Simulation summary

crystal	symmetry	method	result
SiOS	I2$_1$2$_1$2$_1$, No. 24	r2SCAN+rVV10	volume per atom 18 Å³/atom
Al$_3$B$_2$	C2/m, No. 12	r²SCAN	total magnetic moment per atom 0.0 Bohr magnetons per atom